DFT results

When K3NaO2 (space group P42/mcm) is calculated with r²SCAN, the calculated energy band gap is 2.2 eV.